| formula | symmetry | method | r2SCAN band gap without spin-orbit coupling [eV] |
|---|---|---|---|
| Ba6RhAs2Br3 | C2/m | r2SCAN meta-GGA | 1.79 |
| Tl2PbCl8 | C2/m | r2SCAN meta-GGA | 2.15 |
| CdBeSe2 | Pmc21 | r2SCAN meta-GGA | 2.06 |
| NaMgCoH<sub>6</sub> | F-43m, No. 216 | r2SCAN meta-GGA | 2.73 |
| Sc<sub>3</sub>BS<sub>6</sub> | Cmc2<sub>1</sub>, No. 36 | r2SCAN meta-GGA | 1.74 |
| FrIn3Br8 | P-3m1 | r2SCAN meta-GGA | 2.26 |
| RhBO<sub>3</sub> | R-3c, No. 167 | r2SCAN meta-GGA | 1.58 |
| C18H20N4O6 | P-1 | r2SCAN meta-GGA | 2.53 |
| Rb<sub>3</sub>AuI<sub>2</sub> | Immm, No. 71 | r2SCAN meta-GGA | 3.79 |
| BaInSb | Cm, No. 8 | r2SCAN meta-GGA | 0.43 |
| Bi14O20(SO4) | Cm | r2SCAN meta-GGA | 3.26 |
| Hg<sub>3</sub>HfTe<sub>2</sub>F<sub>6</sub> | P-3m1, No. 164 | r2SCAN meta-GGA | 2.82 |
| La(SH)<sub>3</sub> | P6<sub>3</sub>/m, No. 176 | r2SCAN meta-GGA | 2.76 |
| Cu<sub>2</sub>HgO<sub>4</sub> | I4<sub>1</sub>/amd, No. 141 | r2SCAN meta-GGA | 0.68 |
| Zr<sub>3</sub>Pd<sub>4</sub>Bi<sub>2</sub>Sb<sub>2</sub> | I-42m, No. 121 | r2SCAN meta-GGA | 0.74 |
| KLuSiS<sub>4</sub> | P2<sub>1</sub>, No. 4 | r2SCAN meta-GGA | 3.33 |
| ZnGeP | C2/m, No. 12 | r2SCAN meta-GGA | 0.08 |
| SrCaMgSbAs | Cmc2<sub>1</sub>, No. 36 | r2SCAN meta-GGA | 1.40 |
| NaYTeS | R3m, No. 160 | r2SCAN meta-GGA | 1.50 |
| VO<sub>2</sub>F | P1, No. 1 | r2SCAN meta-GGA | 1.86 |
| NaGaS<sub>2</sub> | I-42d, No. 122 | r2SCAN meta-GGA | 3.28 |
| Ba<sub>3</sub>Al<sub>2</sub>Se<sub>6</sub> | C2/c, No. 15 | r2SCAN meta-GGA | 3.03 |
| BaPO3F | P21/c | r2SCAN meta-GGA | 6.24 |
| Na3SbO4 | P2/c | r2SCAN meta-GGA | 3.07 |
| C4H8Cl4O2Te | Cmcm | r2SCAN meta-GGA | 2.86 |
| Rb2Sn(PO4)2 | P-3 | r2SCAN meta-GGA | 4.74 |
| CsKCdBr<sub>4</sub> | P2<sub>1</sub>/m, No. 11 | r2SCAN meta-GGA | 3.84 |
| AgInHfTe<sub>3</sub> | P2<sub>1</sub>/m, No. 11 | r2SCAN meta-GGA | 0.26 |
| Ca<sub>3</sub>Y<sub>2</sub>Si<sub>3</sub>O<sub>12</sub> | Ia-3d, No. 230 | r2SCAN meta-GGA | 4.49 |
| PbSn<sub>3</sub>S<sub>4</sub> | Pm, No. 6 | r2SCAN meta-GGA | 0.62 |
| PCl<sub>3</sub> | Pnma, No. 62 | r2SCAN meta-GGA | 4.04 |
| Sr2PtCl8 | C2/m | r2SCAN meta-GGA | 1.97 |